Relaxed structures from a DFT study of the reaction Si3H8* + Cl* → SiH3SiH2SiH2* + HCl* on Si-terminated IrSi(011) (axes b < a < c) precovered with 7.6 Cl per nm²

They can include metastable forms and reference structures, such as a clean host or a free molecule. Learned potentials proposed many of the starting structures, and made any amorphous part.

A slab (Cl12Ir48Si48), relaxed in rev-vdW-DF2 with the first 48 atoms held:
108
Lattice="13.176 0 0 -5.5698 11.9409 0 0 0 27.5" pbc="T T F"
Si 6.923 2.416 6
Si -0.296 2.818 6
Si 2.237 5.401 6
Si 8.194 5.803 6
Si -2.449 8.386 6
Si 3.507 8.788 6
Si 6.04 11.371 6
Si -1.179 11.774 6
Ir 0.398 0.6 6.788
Ir 4.62 2.107 6.788
Ir 8.888 3.585 6.788
Ir -0.066 5.092 6.788
Ir 4.201 6.571 6.788
Ir 8.423 8.078 6.788
Ir -0.485 9.556 6.788
Ir 3.737 11.063 6.788
Ir 6.696 0.194 7.05
Ir 10.963 1.672 7.05
Ir 2.009 3.179 7.05
Ir 6.277 4.657 7.05
Ir -2.677 6.164 7.05
Ir 1.59 7.643 7.05
Ir 5.812 9.15 7.05
Ir -3.096 10.628 7.05
Si 2.703 0.961 7.837
Si 8.66 1.364 7.837
Si 11.193 3.947 7.837
Si 3.973 4.349 7.837
Si 6.506 6.932 7.837
Si -0.713 7.334 7.837
Si 1.82 9.917 7.837
Si 7.777 10.319 7.837
Si 12.434 0.724 8.916
Si 5.215 1.126 8.916
Si 7.747 3.709 8.916
Si 0.528 4.111 8.916
Si 3.061 6.694 8.916
Si 9.018 7.096 8.916
Si -1.625 9.68 8.916
Si 4.331 10.082 8.916
Ir 10.131 0.415 9.704
Ir 1.222 1.894 9.704
Ir 5.444 3.401 9.704
Ir 9.712 4.879 9.704
Ir 0.758 6.386 9.704
Ir 5.025 7.864 9.704
Ir -3.929 9.371 9.704
Ir 0.339 10.849 9.704
Ir 2.841 4.484 9.888
Ir -1.85 7.489 9.881
Ir -2.247 11.927 9.887
Ir 7.532 1.519 9.993
Ir -1.366 2.985 9.97
Ir 7.099 5.966 9.953
Ir 2.435 8.966 9.958
Ir 6.649 10.485 10.03
Si 3.52 2.253 10.729
Si 9.529 2.671 10.749
Si -1.205 5.293 10.703
Si 0.124 8.632 10.743
Si -4.498 11.604 10.742
Si 4.795 5.644 10.779
Si 7.3 8.263 10.763
Si 2.611 11.245 10.788
Si 6.049 2.495 11.837
Si 1.442 5.433 11.807
Si 3.977 8.087 11.845
Si 0.136 2.076 11.87
Si 8.609 5.122 11.864
Si -3.279 8.507 11.922
Si -0.768 11.026 11.871
Si 5.171 11.454 11.851
Ir 2.138 3.232 12.465
Ir -2.559 6.262 12.504
Ir 1.653 7.766 12.507
Ir -3.071 10.827 12.55
Ir 6.747 0.282 12.616
Ir 10.989 1.809 12.599
Ir 6.309 4.785 12.559
Ir -0.514 4.297 12.695
Ir 7.961 7.318 12.749
Ir 5.89 9.258 12.695
Ir 8.348 2.842 12.77
Ir -0.989 8.804 12.786
Ir 7.467 11.778 12.786
Ir 4.162 1.385 12.859
Ir 3.699 5.852 12.854
Ir 3.261 10.335 12.863
Si -0.35 6.556 13.374
Si 1.877 1.028 13.646
Si 10.358 4.051 13.577
Si 8.245 9.581 13.639
Si 8.96 0.681 13.69
Si 4.197 3.655 13.714
Si 5.718 6.943 13.666
Si 0.983 9.897 13.666
Cl 5.49 0.616 14.738
Cl 11.86 0.841 14.691
Cl 7.131 3.798 14.682
Cl 2.172 6.709 14.715
Cl 4.636 9.601 14.778
Cl 10.424 4.198 15.64
Cl 1.789 1.134 15.708
Cl 5.945 6.825 15.722
Cl 8.538 9.469 15.682
Cl 0.955 9.715 15.735
Cl 8.844 0.747 15.756
Cl 4.093 3.721 15.777
